Task: estimate the HSE06 result for a (100) film of HfTiV2O8 (about 10 Å thick (on the ordered crystal's own axes), with S for the outermost O).
Answer: calculated bandgap energy 0.0 eV

Q: What does HSE06 give for the (110) surface of AgP3O8 (C2/m) (8.2 Å film)?
A: The calculated bandgap energy is 5.1 eV.

Task: estimate the HSE06 result for a (100) slab of CaZn₂AlSi (thickness ≈ 12 Å, indexed as {100} in the underlying tetragonal cell, Ba substituted for the outermost Ca).
Answer: calculated bandgap energy 0.0 eV

Q: What does r2SCAN give for LaInOSe₂ (100) (P4/nmm, no. 129) (8.2 Å thick layer)?
A: The calculated bandgap energy is 1.7 eV.